With DFT (PBEsol), we obtain for the band of the antisymmetric N-C stretch of CH2 bonded to C and N (mixed with the rock of CH3 bonded to C; one mode per cell) at the reacting site after the step O-H* + SiMe3(NEt2) → O-SiMe2(NEt2)* + CH4 on hydroxylated (101) face of α-cristobalite SiO2 with 4.9 OH nm⁻² present as single silanols (1.6 nm² surface cell) (remark: the product may have lower forms) a mean bond distance of the stretching bonds of 1.480 Å.